Simulation summary

fluorite-type PtSn2, W on the Sn site, 1 in 16 | MACE-MPA-0 (machine-learned potential) | substitution energy E_sub: 2.30 eV
HfNiCuIn [F-43m], Ti on the Hf site, 1 in 8 | BLYP (remark: doubtful: it includes the strain energy of another functional's geometry) | substitution energy E_sub: 0.29 eV
Sn2PtS2Se4 [P3m1], Bi on the S site (next to 3 Pt), 1 in 8 | vdW-DF2 | substitution energy E_sub: 0.20 eV
Sb2Se [P-3m1], Pb substituting for Sb (site 3 of 3), 1 in 24 | LDA (remark: doubtful: it includes the strain energy of another functional's geometry) | substitution energy E_sub: 0.29 eV